Q: What does HSE06 on r²SCAN+rVV10 geometries give for the 180° DW on (10-10) in wurtzite-type Al0.917La0.083N (the zigzag inversion boundary IDB*, one random arrangement of 216 sites) (remark: not checked against measurements)?
A: The domain wall energy is 156 mJ/m² and the mean E_b for domain wall motion by one step, wall kept flat is 558 mJ/m².

Task: estimate the PBEsol on r²SCAN+rVV10 geometries result for the 180° DW on (11-20) in wurtzite-type Al0.792B0.208N (the armchair inversion boundary, one random arrangement of 240 sites) (remark: not checked against measurements; a lower form on the path isn't counted).
Answer: domain wall energy 351 mJ/m²